DFT results

O1-NiO2 by LDA (remark: doubtful: it relaxed to a cell whose proportions differ from the given one's by over 8%) → mean atomic volume 9.2 A^3/atom
Sr2PtH4 (space group I4/mmm) by N12-SX → mean atomic volume 14.8 A^3/atom
Rb2MnI5Br (space group I4mm, tetragonal) by MS-PBEl → mean atomic volume 44.1 A^3/atom
Cs2SiClBr5 (space group I4mm, tetragonal) by LDA → mean atomic volume 29.7 A^3/atom
Au5Ag (space group P4/mmm, tetragonal) by MACE-MPA-0 (machine-learned potential) → mean atomic volume 18.0 A^3/atom
Ca2N2S (space group C2/c, monoclinic), uniaxial strain ε = +1.6% along [010] by LDA → mean atomic volume 16.5 A^3/atom
Sc2SbBi (space group P63/mmc, hexagonal), (0001) plane strained biaxially by +0.5% by LDA → mean atomic volume 24.9 A^3/atom
W3Cu2 (space group I4/mmm) by PBEsol → mean atomic volume 14.1 A^3/atom
BaLa2Mn (space group R3m, rhombohedral) by LDA (remark: doubtful: it relaxed to a cell whose proportions differ from the given one's by over 8%) → mean atomic volume 31.2 A^3/atom
HfZrSe3Te (space group P3m1, trigonal) by r2SCAN+rVV10 → mean atomic volume 26.8 A^3/atom
Sr2CdO3 (space group Immm) by SCAN+rVV10 → mean atomic volume 15.6 A^3/atom
La2PtNiN (space group P4/mmm) by optB86b-vdW → mean atomic volume 19.5 A^3/atom